DFT results

Compound	Symmetry	Method	Remark	top zone-centre optical mode [cm^-1]
In2AlN3	Imm2, #44	PBE	without LO-TO splitting	658
PbZnSeTe	Pmm2, #25	PET-OMat-S+D3(BJ) (machine-learned potential)	without LO-TO splitting	206